When Cl2 Cu1 K1 in I-42d is calculated with MS1, the E_form is -1.2 eV/atom. When Cu1 Hf1 Sc2 in P4/mmm (uniaxial strain ∥ [001]: +1%) is calculated with DFT (PBEsol), the volume per atom is 19 A^3/atom. We ran PET-OMat-S (machine-learned potential) on Hf1 Mo1 N2 in P312 and found that its bulk modulus is 286 GPa. We ran DFT (PBEsol) on Au1 Na1 Pb1 Se2 in P2/c and found that its calculated bandgap energy is 0.6 eV. We ran GAM on Ga2 S4 Sb1 in I4/m and found that its volume per atom is 27 A^3/atom. We ran DFT (PBEsol) on BaNi3Ag2 in P6/mmm and found that its elastic constant C33 is 201.9 GPa, its elastic constant C44 is 45.10 GPa, its Poisson's ratio (Hill) is 0.310, its polycrystalline P-wave velocity is 4.325 km s⁻¹, its transverse elastic wave velocity in the polycrystal is 2.270 km s⁻¹ and its Debye temperature (elastic) is 292.7 K. We ran MS0 on hafnium indium carbide MAX phase (under 16 GPa) and found that its volume per atom is 16 A^3/atom. We ran hybrid DFT (HSE06) on B1 In2 N1 P2 in Cm (uniaxial strain ∥ [001]: -1.5%) and found that its volume per atom is 17 A^3/atom. When Cu2 Mg1 O3 in Pmmn is calculated with PBEsol+DMFT, the largest persistent d-electron local moment in the paramagnet is 0.852 μB and the maximum short-time (τ = 0) d-shell moment is 0.936 μB. When Cu2SnBr6 in R-3 is calculated with vdW-DF2, the elastic constant C44 is 3.47 GPa and the Poisson's ratio (Hill) is 0.302. When Ge1 Zn2 in Fm-3m (same cell size and shape as Zn2Si) is calculated with LDA+SOC, the DOS near EF (about ±0.2 eV) is 0.200 states/eV per atom and the mean magnitude of the group velocity on the Fermi surface is 10.39 10⁵ m/s. We ran DFT (r2SCAN) on B2 Pb1 S1 Se3 in C2 and found that its E_form is -0.4 eV/atom. We ran MACE-MPA-0 (machine-learned potential) on Ca6 S2 Se3 Te1 in C2/m and found that its Hill-averaged shear modulus GH is 31.90 GPa, its Hill-averaged Young's modulus is 78.22 GPa, its maximum zone-centre phonon frequency ω_max of the modelled cell is 242.6 1/cm, its alloy formation enthalpy from the R-3m parent compounds Ca2SeTe and Ca2SeS is 18.87 meV atom⁻¹, its Poisson's ratio (Hill) is 0.226 and its polycrystalline P-wave velocity is 5.080 km s⁻¹. When Cd4 S1 Se3 in R3m ((0001)-plane biaxial strain: +2%) is calculated with DFT-LDA, the frequency of the lowest Γ-point optical mode (negative values denote imaginary frequencies) is 28.83 1/cm. We ran WC on As1 Be1 Cs1 in P-6m2 and found that its bulk modulus is 40 GPa. We ran optB86b-vdW on S2 Sb2 Te1 in R-3m ((0001)-plane biaxial strain: -1.5%) and found that its elastic strain energy is 3.456 meV atom⁻¹ and its mean in-plane stress σ∥ (positive = tensile) is -1.372 GPa. We ran TASK on Mg1 Sb2 Sr2 in Cmc21 and found that its direction-averaged hole mass mh (harmonic mean) is 0.667 mₑ. We ran WC on Mg4 Sc1 Sr1 in F-43m and found that its DOS near EF (about ±0.2 eV) is 0.857 states/eV per atom, its Hill-averaged shear modulus GH is 20.78 GPa, its Hill-averaged Young's modulus is 52.35 GPa, its elastic constant C11 is 54.60 GPa, its elastic constant C12 is 27.23 GPa and its elastic constant C44 is 27.49 GPa. When Li4 Sb2 Sr1 in R-3m (applied [1-100]–[0001] shear of +1.5%) is calculated with DFT (r2SCAN), the calculated bandgap energy is 1.0 eV. When Cs1 K1 O4 Os1 in I-4 is calculated with DFT (PBEsol), the frequency of the lowest Γ-point optical mode (negative values denote imaginary frequencies) is 59.83 1/cm, the average high-frequency dielectric constant is 2.519 and the directionally averaged long-wavelength refractive index is 1.587. When Ga3 In1 P4 in P3m1 ((10-10)-plane biaxial strain: -2.4%) is calculated with DFT-LDA, the calculated direct band gap is 0.566 eV. When Cs1 La2 Na1 Te4 in P2/m (same cell size and shape as NaLa2TlTe4) is calculated with B3LYP, the frequency of the lowest Γ-point optical mode (negative values denote imaginary frequencies) is 39.22 1/cm. We ran SevenNet-0 (machine-learned potential) on Al1 Cu4 Sc1 in F-43m and found that its volume per atom is 14 A^3/atom. When Br2 Cl1 H1 Rb4 in P2/m is calculated with hybrid DFT (HSE06), the mean distance d_avg of the 6 nearest atoms from the Rb site is 3.357 Å. When Ge1 Si4 Sn1 in P3m1 is calculated with LAK, the volume per atom is 23 A^3/atom. When Sc6Ga2C in Fm-3m is calculated with DFT (PBEsol) (remark: doubtful: the average over energy may be far from the value at the Fermi level itself, and can even change the other way), the DOS near EF (about ±0.2 eV) is 0.776 states/eV per atom. When A15 Nb3Ir ((001)-plane biaxial strain: +0.5%) is calculated with DFT (r2SCAN), the frequency of the lowest Γ-point optical mode (negative values denote imaginary frequencies) is 111.3 1/cm. When NaAlAsH in P63mc is calculated with DFT (r2SCAN), the frequency of the lowest Γ-point optical mode (negative values denote imaginary frequencies) is 60.06 1/cm, the average high-frequency dielectric constant is 5.742, the directionally averaged long-wavelength refractive index is 2.396 and the birefringence Δn (ne − no) is -0.444. We ran DFT (PBEsol) on Zn3CdTe4 in P-43m and found that its maximum zone-centre phonon frequency ω_max of the modelled cell is 176.6 1/cm and its alloy formation enthalpy from the F-43m parent compounds CdTe and ZnTe is 9.804 meV atom⁻¹. We ran LDA (VWN) on 1T-manganese diselenide and found that its DOS near EF (about ±0.2 eV) is 0.638 states/eV per atom, its mean magnitude of the group velocity on the Fermi surface is 2.502 10⁵ m/s, its spin polarization near EF is -31.07 % and its max. atomic spin moment ms is 2.676 μB. Measurements on MnSe2 (pyrite, Pa-3) find an ordered moment of 5 μB (for Mn). When Hf1 Lu1 Nb1 O6 in P-31c is calculated with DFT (PBEsol), the frequency of the lowest Γ-point optical mode (negative values denote imaginary frequencies) is 49.97 1/cm, the average high-frequency dielectric constant is 4.952, the directionally averaged long-wavelength refractive index is 2.225 and the birefringence Δn (ne − no) is -0.263. When Nb1 Rh1 in P4/mmm is calculated with hybrid DFT (HSE06) (remark: without LO-TO splitting), the highest optical phonon frequency at Γ is 224 1/cm.